First-principles data

We ran DFT (r2SCAN) on Lu₃Al(112̄0) (P6₃/mmc, no. 194) and found that its surface energy σ is 1.32 J m⁻².
We ran DFT (r2SCAN) on the (331) surface of Cs2AgYBr6 (Fm-3m) and found that its surface energy σ is 0.21 J m⁻².
When BaCu₂O₂(001) (I4₁/amd, no. 141) is calculated with r2SCAN+rVV10, the surface energy σ is 0.95 J m⁻².
We ran DFT (r2SCAN) on NbW₂Mo₈(511̄) (C2/m, no. 12) and found that its surface energy σ is 3.09 J m⁻².
When the (001) surface of monoclinic Li2SnO3 (C2/c) is calculated with DFT (r2SCAN) (remark: may be polar), the surface energy σ is 2.95 J m⁻².
We ran DFT (r2SCAN) on the (110) surface of CuNi3O6 (Cmmm) and found that its surface energy σ is 1.18 J m⁻².
When the (0001) surface of AuSb (P63/mmc) is calculated with DFT (r2SCAN), the surface energy σ is 0.35 J m⁻².
We ran DFT (r2SCAN) on C15 ZrZn₂(210) (Fd3̄m, no. 227) and found that its surface energy σ is 1.82 J m⁻².
When the (010) surface of CaAgPO4 (Cmcm) is calculated with DFT (r2SCAN), the surface energy σ is 0.77 J m⁻².
When Hf₃MoZn₂(112̄2) (P3̄m1, no. 164) is calculated with DFT (r2SCAN), the surface energy σ is 2.32 J m⁻².
When Mg₂ZnTe₃(101) (Cc, no. 9) is calculated with r2SCAN+rVV10, the surface energy σ is 0.45 J m⁻².
When PbAu₂F₈(011̄) (P1̄, no. 2) is calculated with r2SCAN+rVV10, the surface energy σ is 0.21 J m⁻².
We ran r2SCAN+rVV10 on corrosive sublimate(101) (Pnma, no. 62) and found that its surface energy σ is 0.21 J m⁻².
When praseodymium indate(100) (Pnma, no. 62) is calculated with DFT (r2SCAN), the surface energy σ is 1.26 J m⁻².
When GeSi₃O₈(101̄0) (P3₂21, no. 154) is calculated with DFT (r2SCAN) (remark: perhaps lowered by a distortion), the surface energy σ is 2.05 J m⁻².
When the (110) surface of MgBe2Te3 (Cmc21) is calculated with DFT (r2SCAN), the surface energy σ is 0.33 J m⁻².
We ran r2SCAN+rVV10 on InGe₂Te₃(010) (Immm, no. 71) and found that its surface energy σ is 0.38 J m⁻².
We ran DFT (r2SCAN) on W₃MnB₄(013) (Pmm2, no. 25) and found that its surface energy σ is 2.81 J m⁻².
When Nb₄CrSi₃(210) (I4/mcm, no. 140) is calculated with DFT (r2SCAN), the surface energy σ is 2.50 J m⁻².
When Y₅Hf₃N₈(011̄2) (R3̄m, no. 166) is calculated with DFT (r2SCAN), the surface energy σ is 1.35 J m⁻².
When Sr₂Au₃In₄(202̄1) (P6̄2m, no. 189) is calculated with DFT (r2SCAN), the surface energy σ is 0.77 J m⁻².
When wurtzite-stannite Cu₂CdSiSe₄(110) is calculated with r2SCAN+rVV10, the surface energy σ is 0.38 J m⁻².
When the (321) surface of Fe7Ir (Im-3m) is calculated with DFT (r2SCAN), the surface energy σ is 2.67 J m⁻².
We ran r2SCAN+rVV10 on Ge₂Te₃(0001) (P3̄1m, no. 162) and found that its surface energy σ is 0.18 J m⁻².
When NbW₄(112̄0) (R3̄m, no. 166) is calculated with DFT (r2SCAN), the surface energy σ is 3.29 J m⁻².
When tetragonal yttrium oxide fluoride(101) is calculated with DFT (r2SCAN), the surface energy σ is 0.82 J m⁻².
We ran DFT (r2SCAN) on K₂CuAs(100) (Cmcm, no. 63) and found that its surface energy σ is 0.28 J m⁻².
We ran DFT (r2SCAN) on the (111) facet of sodium chromate(VI) (Cmcm, no. 63) (treated as non-magnetic) and found that its surface energy σ is 0.38 J m⁻².
We ran r2SCAN+rVV10 on λ-lanthanum orthoborate(211) and found that its surface energy σ is 1.06 J m⁻².
We ran DFT (r2SCAN) on the (212) surface of HfZnAl2 (P4/mmm) and found that its surface energy σ is 1.82 J m⁻².
We ran DFT (r2SCAN) on the (331) surface of Zn (Fm-3m) and found that its surface energy σ is 0.72 J m⁻². In the lab, Zn (phase not stated) shows a mean surface energy of 0.83 J/m² (high temperature, printed temperature unit doubtful).
When Sr₂P₂Se₆(102̄) (P2₁/c, no. 14) is calculated with r2SCAN+rVV10, the surface energy σ is 0.39 J m⁻².